When the gas-phase reaction SnCl4(PH3) → SnCl4 + PH3 is calculated with PBE0-D3(BJ), the Sn-P internuclear distance to the outgoing ligand in the undissociated reactant is 2.870 Å, the total Wiberg-Mayer bond order to the dissociating ligand is 0.34, the reciprocal of the compliance constant of the bond that breaks is 18 N/m, the QTAIM charge of the leaving ligand in the reactant is 0.15 e and the bond snapping energy (electronic, unrelaxed fragments) is 58 kJ/mol.